Computed values

[MACE-MPA-0 (machine-learned potential)] MnPt5 [Cmmm]: lowest ω_opt(Γ) (< 0 if imaginary) = 85.61 1/cm
[GGA-PBEsol] Ba2BiTaO6 [R-3], at 6 GPa: lowest ω_opt(Γ) (< 0 if imaginary) = 26.47 1/cm, average electronic part of the relative permittivity = 5.718, n_avg (long-wavelength limit, mean over directions) = 2.391, birefringence n_∥ − n_⊥ relative to the optic axis = -0.031
[HSE] BaSeBr [Immm], on the lattice of BaSBr: calculated bandgap energy = 2.70 eV
[PBEsol+D3(BJ)] Bi2InO4F [#12], +1.6% (001) biaxial strain: average volume per atom = 14.0 Å3/atom
[r²SCAN] Mn3Al3SiGe2 [#38]: CBM effective mass = 1.02 mₑ
[r²SCAN] LuPt3Ge [#99]: elastic tensor component C33 = 210.1 GPa, elastic tensor component C44 = 28.42 GPa, Voigt-Reuss-Hill Poisson ratio ν_VRH = 0.337, polycrystalline P-wave velocity = 3.645 km/s, transverse wave speed c_T in a polycrystalline solid = 1.809 km/s, Debye temperature from elastic wave velocities = 228.5 K
[r²SCAN] Fe7Al [#139] (remark: doubtful): incompressibility = 168 GPa
[r²SCAN] RbGaHf2O6 [#123], +3% (110) biaxial strain (remark: doubtful): hole effective mass (harmonic mean over directions) = 1.929 mₑ
[GGA-PBEsol] In5BP6 [#12]: minimum distance from In to its nearest neighbors = 2.592 Å, longest In–X distance (X = first-shell neighbor) = 2.835 Å
[HSE03] PdTi [#221], under 16 GPa: N(E) within ~0.2 eV of E_F = 1.004 states/eV per atom, mean carrier speed at the Fermi energy = 5.078 10⁵ m/s
[SevenNet-0 (machine-learned potential)] Na4BaAs2 [R-3m], +3% biaxial strain in the (10-10) plane: total energy per atom referenced to zero strain = 4.901 meV/atom, average in-plane normal stress (+ tensile, − compressive) = 0.921 GPa
[HSE] SrLuF5 [#15]: calculated lowest direct band-gap energy E_dir = 9.283 eV